Simulation summary

[r²SCAN] Zn on Ir's site in amorphous Ir45Ta55, mean over sites (remark: not checked against measurements; a learned potential made the glass; only 2 sites gave a value; sites were chosen for an easy hop of the host's atom): energy gained on bringing an Ir vacancy from far away to a neighbouring site = -0.18 eV, barrier to jump into a neighbouring Ir vacancy = 0.87 eV